- ZrCuPdAu (space group Pmmm): GGA-PBEsol near-Fermi-level density of states (DOS, window half-width ≈ 0.2 eV) 1.116 states/eV per atom, mean magnitude of the group velocity on the Fermi surface 2.631 10⁵ m/s
- lithium bismuth tungsten oxide LiBiW2O8 (space group I-4): TASK calculated electronic band gap 3.91 eV
- B3N2As (space group P3m1): GGA-PBEsol volume per atom 8.1 Å3/atom
- strontium indium bismuth oxide Sr2InBiO6 (space group C2/m): r²SCAN average of the 4 shortest interatomic distances from the In site 2.148 Å
- Cd7S4Te3 (space group R3m): Stillinger-Weber (force field) volume per atom 28.5 Å3/atom
- Ti2NbFe2Pd intermetallic (space group I4/mmm): MACE-MPA-0 (machine-learned potential) Voigt–Reuss–Hill shear modulus 56.58 GPa, Young's modulus E in the Hill approximation 151.8 GPa, max. Γ phonon freq. (computed cell) 316.1 cm⁻¹, formation energy referenced to the P4/mmm phases of Ti3Fe2Pd and Nb3Fe2Pd -8.444 meV atom⁻¹, ν (Hill average) 0.341, polycrystalline longitudinal sound velocity 5.466 km/s
- yttrium zirconium oxide YZrO2 (space group P4/mmm): GGA-PBEsol incompressibility 188 GPa
- ScLiO2 (space group R-3m): LDA E_f -3.14 eV atom⁻¹
- L21 AlFeCo2, uniaxially strained by +1.5% along [111]: optB88-vdW volume per atom 11.6 Å3/atom
- IrSF (space group P3m1): r2SCAN+rVV10 E_f -1.02 eV atom⁻¹
- ScPt2Ag intermetallic (space group I4/mmm): r²SCAN E_f -0.86 eV atom⁻¹
- ZnLaSn intermetallic (space group I4/mmm): SevenNet-0 (machine-learned potential) incompressibility 53 GPa